Calculated properties

mBJ run on KRbC2O2 [#63], +3% uniaxial strain along [010], other dimensions held finished: average electron effective mass = 0.73 m_0
DFT (PBEsol) run on MnRh5 [#164] finished: average volume per atom = 13.1 A^3/atom
DFT (PBEsol) run on Cu3Ti2 [#139] finished: electronic density of states near the Fermi level (within about 0.2 eV) = 0.881 states/eV per atom, spin polarization near the Fermi level = -4.85 %, largest on-site spin moment = 0.286 μB
r2SCAN meta-GGA run on AlScY2N4 [#119] finished: median photon energy hν for optical transitions = 5.632 eV
HSE06 hybrid DFT run on CdBH5 [#15], -1.5% biaxial strain in the (001) plane finished: computed electronic band gap = 3.53 eV
r2SCAN meta-GGA run on Pb4Se3Te [#47] finished: energy difference ΔE with respect to the Imm2 ordered configuration = -2.845 meV per atom
HSE12s run on Cd3S2Se [#160] finished: computed electronic band gap = 1.80 eV
SevenNet-l3i5 (machine-learned potential) run on Y6Al3O2 [I4/mmm] finished: stiffness matrix element C44 = 9.79 GPa, polycrystalline Poisson's ratio ν (Hill average) = 0.376, longitudinal sound speed in the polycrystalline material = 4.956 km s⁻¹, isotropic aggregate V_S = 2.212 km s⁻¹, θ_D from the mean sound velocity = 258.6 K